First-principles data

At the HSE06 level, a Ge dangling bond (backed by three Ge) near the interface of Al2O3 on Ge(001) (0.7 Å into the Ge from interface 1, the upper (001) face of Ge against Al2O3, total charge 0, reaction: Ge-H + H′2 → Ge-H′ + HH′) (remark: one path at one site in one model; an end point may not be fully relaxed; more than one step, with one saddle converged; HSE06 and r2SCAN have different tops; not checked against measurements) shows an energy of the transition state relative to the neutral passivated site alone and H2 in the gas of 0.41 eV.